With CCSD(T) with measured sublimation enthalpies, we obtain for the reaction Ru(C6H6)(chd)(g) + 6 NH3(g) → Ru(s) + C6H6(g) + 6 HCN(g) + 10 H2(g) (chd: 1,3-cyclohexadiene) a heat of reaction at 298 K (ΔH) of 9.31 eV. With ωB97M(2) with measured sublimation enthalpies, we obtain for the reaction Co(tmeda)Cl2(g) + 1/2 (CH3)3CNH2(g) → Co(s) + 5/6 tmeda(g) + 1/2 CH3C(CH2)NH2(g) + 7/12 C2H4(g) + 1/3 HCN(g) + 2 HCl(g) (tmeda: tetramethylethylenediamine) (remark: the same calculation in ωB97M-V missed its lab check) a heat of reaction at 298 K (ΔH) of 3.14 eV. With ωB97M(2) with measured sublimation enthalpies and rev-vdW-DF2's formation energy of the solid, we obtain for the reaction Ti(N(CH3)2)3Cp(g) + 33/8 SiH2Cl2(g) → TiSi(s) + 2 SiHCl3(g) + 3 CH3NCH2(g) + 9/8 SiCl2(g) + 5/2 C2H4(g) + 17/8 H2(g) (remark: the same calculation in ωB97M-V missed its lab check) a heat of reaction at 298 K (ΔH) of 5.29 eV. Calculations on the reaction 6 [AlH(CH3)2]2(g) + 1/2 [ScBr3]2(g) → Al3Sc(s) + 6 Al(CH3)3(g) + 3 Al(CH3)2Br(g) + 6 H2(g) with ωB97M(2) with measured sublimation enthalpies and rev-vdW-DF2's formation energy of the solid (remark: the same calculation in ωB97M-V missed its lab check) yield a heat of reaction at 298 K (ΔH) of 3.55 eV. Calculations on the reaction Ni(CH2CHCH2)2(g) + H2(g) → Ni(s) + 2 CH3CHCH2(g) with ωB97M(2) with measured sublimation enthalpies (remark: the same calculation in ωB97M-V missed its lab check) yield a heat of reaction at 298 K (ΔH) of -0.50 eV. Calculations on Mo(CO)6(g) + 3 H2O(g) → Mo(s) + 3 CO2(g) + 3 CO(g) + 3 H2(g) with ωB97M(2) with measured sublimation enthalpies (remark: the same calculation in ωB97M-V missed its lab check) yield a heat of reaction at 298 K (ΔH) of 1.71 eV. With CCSD(T) with measured sublimation enthalpies and rev-vdW-DF2's formation energy of the solid, we obtain for the reaction NiCp(NO)(g) + 2 AlI3(g) + 4 H2(g) → NiAl(s) + AlCp(g) + 1/2 N2(g) + H2O(g) + 6 HI(g) a heat of reaction at 298 K (ΔH) of 2.45 eV. Calculations on the reaction Co(acac)3(g) + 2/3 Si3H8(g) → CoSi2(s) + 3 CH3CCH(g) + 6 CO(g) + 43/6 H2(g) (acac: acetylacetonate) with ωB97M-V with measured sublimation enthalpies and rev-vdW-DF2's formation energy of the solid (remark: this method missed its lab check) yield a heat of reaction at 298 K (ΔH) of 9.22 eV. Calculations on the reaction 1/3 AlH3(N(CH3)3)(g) + 1/4 [CuCl]4(g) → Cu(s) + 1/3 AlCl3(g) + 1/3 N(CH3)3(g) + 1/2 H2(g) with CCSD(T) with measured sublimation enthalpies yield a heat of reaction at 298 K (ΔH) of -0.79 eV. Calculations on the reaction RuCp2(g) + 3 Al(C2H5)3(g) → RuAl(s) + 2 AlCp(g) + 6 C2H4(g) + 3 C2H6(g) + 3/2 H2(g) with ωB97M(2) with measured sublimation enthalpies and rev-vdW-DF2's formation energy of the solid (remark: the same calculation in ωB97M-V missed its lab check) yield a heat of reaction at 298 K (ΔH) of 3.78 eV. With CCSD(T) with measured sublimation enthalpies, we obtain for the reaction Rh(hfac)(CO)2(g) + 5/2 H2(g) + 5 O2(g) → Rh(s) + 7 CO2(g) + 6 HF(g) (hfac: hexafluoroacetylacetonate) a heat of reaction at 298 K (ΔH) of -25.99 eV. With CCSD(T) with measured sublimation enthalpies and rev-vdW-DF2's formation energy of the solid, we obtain for the reaction Ni(CH2CHCH2)2(g) + 4 SiH3N(CH3)2(g) → NiSi2(s) + 2 SiH3CH2CHCH2(g) + 4 HN(CH3)2(g) + H2(g) a heat of reaction at 298 K (ΔH) of -1.28 eV.